Computed values

1. Mo$_4$SSe$_7$ (P3m1), +1.6% equibiaxial strain in (0001), other strain components zero: GFN1-xTB (tight binding) (remark: doubtful: it relaxed to a cell whose proportions differ from the given one's by over 8%) effective mass of electrons 0.88 m_e
2. LaYSc$_2$O$_6$ (P$\bar{3}$m1): DFT-PBE effective mass of electrons 0.95 m_e
3. GeSi$_2$N$_4$ (Pm), ε$_{biax}$ = -2% in the (100) plane: DFT-PBEsol effective mass of electrons 0.43 m_e
4. Ga2PAs (Pm): GLLB-SC (remark: doubtful) effective mass of electrons 0.19 m_e
5. MgZnSi$_2$O$_6$ (Cm), keeping the MgZnGe$_2$O$_6$ lattice: DFT-r2SCAN effective mass of electrons 0.35 m_e
6. GeBi2Te4 (R-3m), at 4.5 GPa: rev-vdW-DF2 (remark: doubtful) effective mass of electrons 0.05 m_e
7. BaCaMn$_2$O$_6$ (P$\bar{6}$m2): DFT-PBE (remark: not the ground state; doubtful: the gap is so narrow that the bands may be inverted) effective mass of electrons 0.82 m_e
8. K$_4$Cl$_3$Br (Pmmm): DFT (LDA) effective mass of electrons 0.35 m_e
9. Ta2O5 (Cmmm), +3% biaxial strain in the (001) plane: SCAN (remark: doubtful) effective mass of electrons 0.44 m_e
10. Zn$_2$SeTe (P3m1), uniaxial strain ε = -3.6% along [0001]: DFT-r2SCAN effective mass of electrons 0.15 m_e
11. Fe2P-type BaCl$_2$, uniaxial strain ε = -1.5% along [11$\bar{2}$0]: DFT (LDA) effective mass of electrons 0.56 m_e
12. Rb$_4$ZrSe$_4$ (P$\bar{4}$3m), ε$_{biax}$ = +1% in the (110) plane: DFT-PBEsol effective mass of electrons 0.44 m_e